Calculated properties

compound & space group & case & method & surface energy γ [J m⁻²] \\
\hline
CeMo6S8 & R-3 & (21-31) surface & r²SCAN+rVV10 & 0.99 \\
tetragonal ordered ZnSe$_{0.75}$S$_{0.25}$ & I-42m & (001) slab & r²SCAN & 0.63 \\
hexagonal CaRh$_{3}$B$_{2}$ & P6/mmm & (10-10) slab & r²SCAN & 1.92 \\
rhombohedral Ni$_{3}$(O$_{2}$)$_{4}$ & R-3 & (10-11) slab & r²SCAN & 0.83 \\
orthorhombic CaNbO$_{3}$ & - & (210) slab & PBEsol & 1.42 \\
orthorhombic antimony(III) oxide & Pccn & (100) slab & r²SCAN & 0.12 \\
Fe2Ir3 & I4/mmm & (107) surface & r²SCAN & 2.54 \\
tetragonal Na$_{3}$BeH$_{5}$ & I4/mcm & (110) slab & r²SCAN & 0.41 \\
Heusler alloy Ru$_{2}$TiGe & - & (100) slab & r²SCAN & 2.85 \\
orthorhombic MgAl$_{2}$SiN$_{4}$ & Pmn2$_{1}$ & (110) slab & r²SCAN & 2.14 \\
orthorhombic MgCoNi & Amm2 & (001) slab & r²SCAN & 1.64 \\
Zr2Mo2C3 & C2/m & (201) surface & r²SCAN & 2.30 \\